HISS run on V_Si near the SiO2/Si0.75Ge0.25(001) interface (Si0.75Ge0.25 pseudomorphic to Si), at a depth of 0.6 Å in the Si0.75Ge0.25 from interface 2, with 2 O + 2 Si as nearest neighbors (remark: one site in one model; includes a wider rearrangement of the stack; not converged with the cell's size; the same calculation in HSE06 missed its lab check) finished: +1/0 trap level above the Si0.75Ge0.25 valence band edge = 0.18 eV